First-principles data

formula, symmetry, case, lab value, functional, remark, result
ordered Ga0.5Al0.5P, No. 115, "neutral gallium vacancy, vs. pure elements, 32 atoms/cell", -, DFT (LDA), -, formation energy E_f 4.45 eV
ScCu2InO4, P-3m1, -, -, DFT (LDA), -, theoretical largest energy gap near the Fermi level 0.900 eV; theoretical E_LUMO − E_HOMO 0.900 eV
LuScSi2O7, No. 5, "nitrogen-for-oxygen substitution (site 3 of 4), 1 out of 21", -, DFT-PBE, -, ΔE_sub 5.09 eV
trigonal Te, P3121, -, "a = 4.457, c = 5.926 Å (hexagonal A8), density 6.25 g/cm³ (hexagonal chains, 298 K)", PBE+D3(BJ), -, a 4.309 Å; unit cell dimension c 5.957 Å; density ρ 6.637 g cm⁻³; mean NN distance 2.926 Å; avg. distance from Te to its 2 NNs 2.926 Å
HfZr2TiSi4, No. 6, -, -, PW91, -, theoretical band-gap energy 0.00 eV
Ti2Pt2GeSi, No. 160, "neutral germanium vacancy, vs. pure elements, 24 atoms/cell", -, revPBE, doubtful: it includes the strain energy of another functional's geometry, formation energy E_f 3.39 eV
Ag2CuSn, No. 25, "gold-for-copper substitution, doped with 25% gold", -, DFT-PBEsol, -, density of electronic states g(E) within roughly 0.4 eV on either side of the Fermi level 0.258 states/eV per atom
Ti3Nb3Bi2, R32, "(10-10) surface, 10.8 Å film", -, DFT-PBEsol, -, surface formation energy 1.63 J/m²
HgPb2Sn(010), No. 8, thickness t = 5.1 Å, -, DFT-r2SCAN, -, theoretical band-gap energy 0.00 eV
SnSTe, No. 156, "2D slab, 2-layer", -, DFT (LDA), -, density of electronic states g(E) within roughly 0.2 eV on either side of the Fermi level 0.349 states/eV per atom
beta-LiAg(110), No. 221, thickness t = 8.9 Å, -, SevenNet-0 (machine-learned potential), -, surface formation energy 0.54 J/m²
Al2InGaO6, No. 164, "neutral oxygen vacancy (next to 1 Al and 3 Ga), 30 atoms/cell", -, DFT-PBE, -, average outward relaxation of the first-neighbor shell around the defect -0.014 Å; greatest distance moved by any host atom 0.623 Å